Crystal & Space group & System & Theory & Remark & Result \\
\hline
TiPtS2Se2 & P-3m1 & - & HSE06+D3(BJ) & - & mean atomic volume 19.4 A^3/atom \\
Ni2PbO4 & Fd-3m & - & MS2 & doubtful: it includes the strain energy of another functional's geometry & formation energy -1.12 eV atom⁻¹ \\
ZrAl2Ga & I4/mmm & - & OFR2 & - & formation energy -0.51 eV atom⁻¹ \\
Ti2C & Pbcn & - & PBEsol & - & ρ(300 K) 82.0 μΩ-cm \\
β-InSe & - & +1% uniaxial strain along [11-20] & LDA & - & mean atomic volume 28.6 A^3/atom \\
ordered CsO4I0.5Br0.5 & I-4m2 & +0.5% biaxial strain in the (001) plane & HSE06+BSE & - & Eb (lowest direct exciton) 2.832 eV; E_opt (first bright exciton) 3.192 eV \\
YGaN2 & P-4m2 & - & LDA & - & lowest zone-centre optic mode frequency (negative when imaginary) 164.8 1/cm \\
In5GaN6 & P2/m & - & HSE06 & - & mean atomic volume 12.0 A^3/atom \\
K2PbZnF6 & Fm-3m & - & PBEsol & - & conduction-band effective mass 0.68 m0 \\
Fr2Rb4I5Br & C2/m & - & PBEsol & - & transverse elastic wave velocity in the polycrystal 1.105 km/s; Debye temperature from elastic constants 99.57 K \\
Ba4Sr6PdPt & C2/m & - & PBEsol & doubtful: it relaxed to a cell whose proportions differ from the given one's by over 8% & formation energy -0.26 eV atom⁻¹ \\
Co3PtSi4 & R3 & - & PBEsol & - & ρ(300 K) 41.2 μΩ-cm \\